Simulation summary

| Formula | Space group | Functional | Remark | Result |
|---|---|---|---|---|
| TiAl3 | Pmmm | EAM (force field) | doubtful: it relaxed to a cell whose proportions differ from the given one's by over 8% | min. optical phonon freq. at Γ (imag. as negative) 89.29 1/cm |
| TiRuNiAl | F-43m | DFT-r2SCAN | - | min. optical phonon freq. at Γ (imag. as negative) 200.5 1/cm; electron-phonon interaction constant lambda 0.301; electron mean free path at room temperature 5.183 nm |